Simulation summary

orthorhombic Rb2AuBi [Cmcm] | DFT (PBEsol) | isotropic shear modulus μ (Hill approximation) 5.79 GPa | VRH-averaged elastic modulus E 15.30 GPa | νH 0.322 | longitudinal wave velocity of the polycrystalline aggregate 1.875 km s⁻¹ | isotropic aggregate VS 0.961 km s⁻¹
tetragonal CuZn2GaTe4 [I-42m] | hybrid DFT (HSE06) (remark: doubtful: it includes the strain energy of another functional's geometry) | E_f -0.52 eV per atom
rhombohedral V2PdN [R-3m] | DFT (LDA) | E_f -0.95 eV per atom
BaMgAg2Si [I-4m2] | DFT (r2SCAN) | crystallographic density Dx 5.658 g/cm3 | average nearest-neighbor distance 2.850 Å | a-axis length 4.545 Å | cell parameter along the c axis 11.52 Å | mean bond length between the Si site and its 4 nearest neighbours 2.680 Å
rhombohedral Ba2SrRuSe6 [R-3] | HISS | magnetization M 0.40 μB per atom
Mg2ZrTi3O10 [Cm] | DFT (PBEsol) | B0 164 GPa
trigonal Al2BAs3 [P3m1], -0.5% [0001] uniaxial strain | DFT (r2SCAN) | theoretical band gap 0.70 eV
rhombohedral BaSnTe2 [R-3m] | DFT (PBEsol) (remark: doubtful) | static dielectric constant ε0 31.2